Calculated properties

Formula & Space group & System & Method & Remark & Result & measured \\
\hline
double perovskite MgLa$_{2}$GeO$_{6}$ & - & at 5 GPa & DFT-PBEsol & - & lowest Γ-point phonon frequency excluding acoustic modes (imaginary reported as negative) 27.59 cm⁻¹ & - \\
ordered AlTe$_{0.5}$S$_{0.5}$ & R3m & on the lattice of Ga2TeS & hybrid DFT (HSE06) & - & lowest Γ-point phonon frequency excluding acoustic modes (imaginary reported as negative) 100.5 cm⁻¹ & - \\
ordered Cd$_{0.75}$Zn$_{0.25}$S & Amm2 & - & DFT (r2SCAN) & - & lowest Γ-point phonon frequency excluding acoustic modes (imaginary reported as negative) 42.78 cm⁻¹; isotropic average of the lattice thermal conductivity tensor at 300 K 8.712 W/m-K; direction-averaged lattice contribution to the thermal conductivity at 300 K with every element isotopically pure 9.045 W/m-K & - \\
MgTaCu$_{2}$ & Pmmm & - & DFT (r2SCAN) & - & lowest Γ-point phonon frequency excluding acoustic modes (imaginary reported as negative) 138.5 cm⁻¹ & - \\
WAlO4 & C2/m & +2% biaxial strain in the (001) plane & DFT (r2SCAN) & - & lowest Γ-point phonon frequency excluding acoustic modes (imaginary reported as negative) 146.6 cm⁻¹ & - \\
PbSiGe2 & C2/m & +2% uniaxial strain along [010] & DFT (r2SCAN) & - & lowest Γ-point phonon frequency excluding acoustic modes (imaginary reported as negative) 34.64 cm⁻¹ & - \\
NiSi & Pmmn & +3% shear strain between [010] and [100] & DFT (LDA) & - & lowest Γ-point phonon frequency excluding acoustic modes (imaginary reported as negative) 175.5 cm⁻¹ & - \\
MgZrIrIn & F$\bar{4}$3m & +1.5% biaxial strain in the (001) plane & DFT (r2SCAN) & - & lowest Γ-point phonon frequency excluding acoustic modes (imaginary reported as negative) 124.6 cm⁻¹ & - \\
AlIn$_{3}$P$_{2}$AsSb & P1 & +2% uniaxial strain along [010] & HISS & - & lowest Γ-point phonon frequency excluding acoustic modes (imaginary reported as negative) 67.98 cm⁻¹ & - \\
MnV$_{2}$O$_{4}$ & Fd$\bar{3}$m & - & DFT (r2SCAN) & not the ground state; doubtful: the run may have ended in a false, metastable or unconverged electronic or spin state & lowest Γ-point phonon frequency excluding acoustic modes (imaginary reported as negative) -1235 cm⁻¹ & - \\
B3 aluminium arsenide & - & -2% biaxial strain in the (111) plane & DFT (r2SCAN) & - & lowest Γ-point phonon frequency excluding acoustic modes (imaginary reported as negative) 366.0 cm⁻¹; mean clamped-ion dielectric constant 8.124; static refractive index n(0) averaged over directions 2.850; Δn (n$_{e}$ − n$_{o}$) 0.041 & unstrained AlAs (F-43m): refractive index = 3.18 (near the band-gap wavelength); unstrained AlAs (sphalerite, F-43m): electronic permittivity = 8.16 (extrapolated to high frequency) \\
TiCu$_{3}$ & Pmmn & -1.5% uniaxial strain along [100] & hybrid DFT (HSE06) & - & lowest Γ-point phonon frequency excluding acoustic modes (imaginary reported as negative) 107.4 cm⁻¹ & - \\
trititanium tetranitride & C2/m & - & DFT (LDA) & - & lowest Γ-point phonon frequency excluding acoustic modes (imaginary reported as negative) 155.9 cm⁻¹ & - \\
In$_{4}$AlAs$_{3}$Sb$_{2}$ & Imm2 & - & PET-OMat-S (machine-learned potential) & - & lowest Γ-point phonon frequency excluding acoustic modes (imaginary reported as negative) 35.78 cm⁻¹ & - \\
In$_{2}$BN$_{2}$P & Imm2 & - & DFT-PBEsol & - & lowest Γ-point phonon frequency excluding acoustic modes (imaginary reported as negative) 105.8 cm⁻¹ & - \\
carborundum & P4$_{2}$/mnm & -2% uniaxial strain along [100] & DFT (r2SCAN) & - & lowest Γ-point phonon frequency excluding acoustic modes (imaginary reported as negative) 151.9 cm⁻¹; isotropic average of the lattice thermal conductivity tensor at 300 K 435.7 W/m-K; lattice thermal conductivity perpendicular to the c axis at 300 K 372.0 W/m-K; c-axis lattice thermal conductivity at 300 K 563.1 W/m-K; direction-averaged lattice contribution to the thermal conductivity at 300 K with every element isotopically pure 477.1 W/m-K & SiC (4H, P63mc): thermal conductivity = 4.9 W/(cm K), or 490 W/(m K) (very high purity, lightly n-type); unstrained SiC (4H, P63mc): thermal conductivity = 345 W/(m K) (single crystal, along c, 300 K, semi-insulating); unstrained SiC (α, P63mc): thermal conductivity = 490 W/(m K) (in the basal plane) \\